a-SiO2 slab with 4.1 surface OH per nm², reaction O-H* + MoOCl4 → O-MoOCl3* + HCl at a full inhibitor layer of trimethoxy(propyl)silane (bound by Si(nPr)(OMe)3 + H* → SiC5H13O2* + CH4O; 2.8 per nm²), less one molecule per cell,, 1.45 nm² surface unit cell, gas-phase pressure of 10 Pa by transition-state theory on rev-vdW-DF2//r2SCAN+rVV10 (remark: not checked against measurements; one patch of a glass that a learned potential made; the slab has a lower form; with estimated vibrations) -> Arrhenius activation energy of the surface reaction starting from the adsorbed state at 400 °C 0.67 eV, log10 of the first-order rate constant for reaction of the adsorbed species, in s⁻¹, at 400 °C 6.8, decadic logarithm of the reverse reaction rate constant, k in s⁻¹, at 400 °C 9.7, Arrhenius activation energy for product desorption into the gas phase at 400 °C 0.59 eV, lg(k_des/s⁻¹) for gaseous product desorption, T = 400 °C 11.3, decadic logarithm of the reaction probability per incident molecule at 400 °C -4.4